Calculated properties

Compound & Symmetry & Functional & R(450 nm) [%] & R(550 nm) [%] & R(633 nm) [%] & R(650 nm) [%] \\
\hline
Bi1 Sc2 Se1 & R3m, No. 160 & r2SCAN & 41 & 44 & 47 & 46 \\
TiNbCAs & P63mc & r2SCAN & 48 & 47 & 50 & 51 \\
Y2Zn3Sn3 & Pmmm & r2SCAN & 67 & 69 & 69 & 68 \\
Al1 Si2 Sr2 & C2/m, No. 12 & r2SCAN & 39 & 40 & 36 & 35 \\
Ir2 Ru1 W1 & Cmcm, No. 63 & r2SCAN & 62 & 60 & 57 & 57 \\
Cu2 Ga3 Sc3 & Cmcm, No. 63 & r2SCAN & 42 & 48 & 53 & 54 \\
La2RuSe & P4mm & r²SCAN+rVV10 & 28 & 36 & 46 & 48 \\
Al2 Ca1 Pd1 & Cmcm, No. 63 & r2SCAN & 49 & 48 & 54 & 56 \\